Calculated properties

With HSE06, we obtain for a $\mathrm{F_{i}}$-$\mathrm{V_{Ge}}$ pair in zinc-blende Si$_{0.5}$Ge$_{0.5}$ (an ordered alloy, net spin 2 μB at charge -1 and 1 μB at charge -2) (remark: the spin is unsure) a (-/2-) thermodynamic transition level above the valence band edge of 1.03 eV and a (-/2-) thermodynamic transition level below the conduction band edge of 0.06 eV.
Calculations on interstitial Pd in 4H-SiC in P63mc with HSE06 (remark: a lower state may be missing; less sure for a partly filled d or f shell; a charge may not be stable; the host's gap may be too narrow; this method missed its lab check) yield a (2+/+) thermodynamic transition level above the valence band edge of 0.19 eV and a (2+/+) thermodynamic transition level below the conduction band edge of 2.95 eV.